## InTlBi₂ intermetallic (No. 122)
r²SCAN results
average volume per atom: 39.9 Å³/atom